Q: What does r²SCAN+rVV10 give for W2MnS4Se2 in P3m1 (remark: not the ground state)?
A: The mass density is 6.741 g/cc, the average distance from each atom to its closest neighbor is 2.433 Å, the unit-cell parameter a is 3.220 Å, the c-axis length is 19.45 Å and the mean distance d_avg of the 6 nearest atoms from the Mn site is 2.464 Å.